Calculated properties

SrBiBF10 (#14) / DFT (r2SCAN) / elastic tensor component C11: 47.3 GPa / elastic tensor component C12: 22.9 GPa / elastic tensor component C13: 5.8 GPa / elastic tensor component C22: 54.7 GPa / elastic tensor component C23: 19.8 GPa / elastic tensor component C33: 47.2 GPa
PuRb4O4 (#12) / r2SCAN+rVV10 / size of the spin moment per plutonium atom with spin-orbit interaction included: 2.53 Bohr magnetons
Zn10MgY (#47) / DFT (r2SCAN) / λ_dip (reflectance): 700 nm / dip reflectance: 61 %
In2GeTe4 (#121) / r2SCAN+rVV10 / interband contribution to ε_2 at 0.5 eV: 0.00 / interband contribution to ε_2 at 0.75 eV: 0.01 / interband contribution to ε_2 at 1 eV: 0.22 / interband contribution to ε_2 at 1.25 eV: 6.2 / interband contribution to ε_2 at 1.5 eV: 6.7 / interband contribution to ε_2 at 2 eV: 6.2
Y3EuSe4 (#47) / DFT (r2SCAN) / magnetic moment per atom: 0.00 μB per atom
AgPS3 (P42/mnm) / r2SCAN+rVV10 / Pugh's ductility index (B/G): 6.24 / v_l: 2.76 km s⁻¹ / S-wave velocity V_S: 1.00 km s⁻¹ / mean acoustic wave velocity: 1.14 km s⁻¹ / Debye characteristic temperature: 119 K / glass limit of κ_lat: 0.33 W/m-K
Pd9ScTe2 (#123) / DFT (r2SCAN) / reflectance at a wavelength of 450 nm: 56 % / reflectance at a wavelength of 550 nm: 57 % / reflectance at a wavelength of 633 nm: 58 % / reflectance at a wavelength of 650 nm: 58 %
FeCdK2Cl6 (#2) / hybrid DFT (HSE06) / calculated electronic band gap: 3.40 eV
BiMgCrO5 (P21/c) / r2SCAN+U / per-atom electron population of the occupied Bi(6s) states: 1.7 / occupied Bi 6s band centre relative to the VBM: -9.52 eV / per-atom electron population of the occupied Bi(6p) states: 1.3 / occupied Bi 6p band centre relative to the VBM: -4.95 eV / per-atom electron population of the occupied Cr(3d) states: 3.9 / occupied Cr 3d band centre relative to the VBM: -5.04 eV
ZrMnF6 (#148) / r2SCAN+U / magnetic moment per atom: 0.00 μB per atom
PuY3Li3Se8 (#166) / r2SCAN+rVV10 / per-atom electron population of the occupied Y(4d) states: 1.8 / per-atom electron population of the occupied Pu(6d) states: 2.5 / per-atom electron population of the occupied Pu(5f) states: 5.1 / occupied Pu 5f band centre relative to the VBM: -1.19 eV / per-atom electron population of the occupied Se(4p) states: 4.7 / occupied Se 4p band centre relative to the VBM: -1.87 eV
K4SmNp3O12 (P-1) / r2SCAN+U / avg. Bader vol. (K): 18.5 Å3 / avg. Bader vol. (Sm): 15.5 Å3 / avg. Bader vol. (Np): 14.3 Å3 / avg. Bader vol. (O): 15.4 Å3
Cu2PdZr (#63) / DFT (r2SCAN) / avg. Bader vol. (Zr): 13.1 Å3 / avg. Bader vol. (Pd): 18.6 Å3 / avg. Bader vol. (Cu): 13.7 Å3
VNbO5 (#14) / DFT (r2SCAN) / conduction-band density-of-states effective mass: 0.86 m_e / N_C (300 K): 2e+19 cm^-3 / energy separation to the next conduction band: 0.03 eV / hole effective mass m_h*: 3.8 m_e / m_h* (DOS): 5.1 m_e / effective density of states for holes at room temperature: 2.9e+20 cm^-3
IrNi2La2 (#71) / DFT (r2SCAN) / ΔH_f: -0.47 eV/atom
GaY5S9 (#2) / r2SCAN+rVV10 / bulk modulus: 52 GPa
Hg2Cs3Cl2F5 (#139) / r2SCAN+rVV10 / Hg–F nearest-neighbor distance: 2.23 angstrom / Hg–Cl nearest-neighbor distance: 2.52 angstrom / Cs–F nearest-neighbor distance: 3.08 angstrom
PaGe3 (#221) / DFT (r2SCAN) / reflectance at a wavelength of 450 nm: 55 % / reflectance at a wavelength of 550 nm: 56 % / reflectance at a wavelength of 633 nm: 55 % / reflectance at a wavelength of 650 nm: 56 %
CoH4C6O3 (P-1) / r2SCAN+rVV10 / EFG tensor eigenvalue V_zz for Co: -11.2 ×10²¹ V/m² / asymmetry parameter η of the Co EFG tensor: 0.14 / size of the Co NMR quadrupolar coupling C_Q: 114 MHz / Co NQR frequency ν_NQR (highest line): 24.4 MHz
CrDyO4 (#98) / r2SCAN+U / bulk modulus: 144 GPa
SrZnIrO5 (C2/c) / DFT (r2SCAN) / volume scaling exponent of the magnetic moment: 0.55 / bulk modulus B: 81.8 GPa
K2UCl5 (Pnma) / r2SCAN+U / mean atoms-in-molecules (AIM) charge on K: 0.87 e / mean atoms-in-molecules (AIM) charge on U: 2.14 e / mean atoms-in-molecules (AIM) charge on Cl: -0.78 e
Sr5P3F (P63/mcm) / r2SCAN+rVV10 / in-plane (ab) electron effective mass: 1.5 m_e / effective electron mass in the c direction: 0.43 m_e
AgTbBaTe3 (#63) / r2SCAN+rVV10 (remark: 4f levels left out) / E_above_hull: 0.0 meV per atom / density ρ: 6.79 g cm⁻³ / energy of formation including the spin-orbit interaction: -1.482 eV/atom
Sn3Ti5 (#193) / DFT (r2SCAN) / real permittivity ε′ at 633 nm: -1.9 / ε_2 at 633 nm: 18
Ni3CaSi2 (#12) / DFT (r2SCAN) / 400–700 nm absorption cross section per volume of a sphere in water in the small-particle limit: 27 μm²/μm³ / 700–1350 nm absorption cross section per volume of a sphere in water in the small-particle limit: 5.3 μm²/μm³
ZrV4B2 (Cmmm) / DFT (r2SCAN) / interband contribution to ε_2 at 3 eV: 21 / interband contribution to ε_2 at 5 eV: 10
Sn2NbTi5 (#115) / DFT (r2SCAN) / average interband dielectric loss factor ε″ over the 800–2500 nm band: 41
Cr2Y2Si2C (#12) / DFT (r2SCAN) / volume scaling exponent of the magnetic moment: 1.91 / bulk modulus B: 105 GPa
Sc4PbC2Bi (P-6m2) / DFT (r2SCAN) / Drude plasma energy ħΩ_p: 4.40 eV / Fermi velocity v_F (rms): 5.60 ×10⁵ m/s / λ × ρ_0: 18.7 ×10⁻¹⁶ Ω m² / lowest Drude plasma frequency: 0.88 eV / ħω_p (max): 5.35 eV / ρ × λ (best axis): 12.9 ×10⁻¹⁶ Ω m²
Sn2Ag2HfSc (#156) / DFT (r2SCAN) / electronic density of states at the Fermi level N(E_F): 0.38 per eV per atom
KYCu2Sb2 (P-3m1) / r2SCAN+rVV10 / per-atom electron population of the occupied K(3p) states: 6.0 / band center ε_3p − E_F of occupied K states: -14.91 eV / per-atom electron population of the occupied Y(4d) states: 2.1 / band center ε_4d − E_F of occupied Y states: -2.94 eV / per-atom electron population of the occupied Cu(3d) states: 9.8 / band center ε_3d − E_F of occupied Cu states: -3.25 eV